DFT results

Task: estimate the DFT (PBEsol) result for trigonal In3Sb2 (space group P-3m1).
Answer: electrical resistivity at 300 K 47.0 micro-ohm cm

Q: What does DFT (PBEsol) give for MgRuIrSn (space group F-43m)?
A: The electrical resistivity at 300 K is 3.6 micro-ohm cm.

Q: What does DFT (PBEsol) give for L12 Pt3Cd (using the Pt3In cell parameters)?
A: The electrical resistivity at 300 K is 12.3 micro-ohm cm.

Task: estimate the DFT (r2SCAN) result for trigonal HfTaN (space group P3m1) (using the HfZrN cell parameters).
Answer: electrical resistivity at 300 K 36.0 micro-ohm cm

Q: What does DFT (r2SCAN) give for trigonal SrMgCu2Ga2 (space group P-3m1)?
A: The electrical resistivity at 300 K is 11.6 micro-ohm cm.

Q: What does DFT (r2SCAN) give for hexagonal NbTiSi (space group P-62m) (remark: doubtful)?
A: The electrical resistivity at 300 K is 102.7 micro-ohm cm.

Q: What does DFT (r2SCAN) give for rhombohedral Y2InO (space group R-3m)?
A: The electrical resistivity at 300 K is 35.3 micro-ohm cm.

Q: What does DFT (r2SCAN) give for tetragonal RhNiZn2 (space group P4/mmm)?
A: The electrical resistivity at 300 K is 4.3 micro-ohm cm.

Task: estimate the DFT (r2SCAN) result for tetragonal W5Mo (space group P4/mmm).
Answer: electrical resistivity at 300 K 5.5 micro-ohm cm

Q: What does DFT (PBEsol) give for YTiMoIr2 (space group I-4m2)?
A: The electrical resistivity at 300 K is 27.3 micro-ohm cm.

Q: What does DFT (PBEsol) give for orthorhombic MoRhAl (space group Imm2) (using the MoRhCu cell parameters)?
A: The electrical resistivity at 300 K is 27.3 micro-ohm cm.

Task: estimate the DFT (PBEsol) result for orthorhombic BaLi2AlS4 (space group I222) (remark: doubtful).
Answer: electrical resistivity at 300 K 359.0 micro-ohm cm

Task: estimate the DFT (PBEsol) result for cubic Mg3Ca (space group Fm-3m).
Answer: electrical resistivity at 300 K 13.4 micro-ohm cm

Q: What does DFT (PBEsol) give for CdAg (space group I41/amd) (on the lattice of AuAg)?
A: The electrical resistivity at 300 K is 3.0 micro-ohm cm.
As measured, unstrained CdAg (Pm-3m) has a resistivity of 6.6 μΩ cm (298 K).

Task: estimate the DFT (r2SCAN) result for trigonal In2AlNSb2 (space group P3m1) (pressure: 2 GPa) (remark: doubtful).
Answer: electrical resistivity at 300 K 91.5 micro-ohm cm

Task: estimate the DFT (PBEsol) result for orthorhombic MgAl (space group Pmmm).
Answer: electrical resistivity at 300 K 4.4 micro-ohm cm
In experiments on MgAl (phase not stated), the resistivity is 38 μΩ cm.

Task: estimate the DFT (PBEsol) result for cubic BaCaZnIn (space group F-43m).
Answer: electrical resistivity at 300 K 57.7 micro-ohm cm

Q: What does DFT (PBEsol) give for trigonal AgSb2 (space group P-3m1)?
A: The electrical resistivity at 300 K is 14.2 micro-ohm cm.

Q: What does DFT (r2SCAN) give for hexagonal Ti2AlN (space group P6_3/mmc)?
A: The electrical resistivity at 300 K is 18.2 micro-ohm cm.
When it is measured, the resistivity is 35.002 μΩ cm (MAX phase, polycrystal, conductivity of a pellet).

Task: estimate the DFT (PBEsol) result for tetragonal NiCuIn4 (space group P4/mmm) (using the NiAgIn4 cell parameters).
Answer: electrical resistivity at 300 K 7.1 micro-ohm cm

Task: estimate the DFT (PBEsol) result for orthorhombic Ti2Ru (space group Cmcm).
Answer: electrical resistivity at 300 K 22.3 micro-ohm cm

Task: estimate the DFT (r2SCAN) result for TiPtCu2 (space group Cmcm).
Answer: electrical resistivity at 300 K 65.3 micro-ohm cm

Q: What does DFT (PBEsol) give for ScHfCu4 (space group P4/mmm) (on the lattice of ScHfAu4)?
A: The electrical resistivity at 300 K is 36.7 micro-ohm cm.

Q: What does DFT (PBEsol) give for tetragonal WRhPtNi (space group I-4m2)?
A: The electrical resistivity at 300 K is 12.4 micro-ohm cm.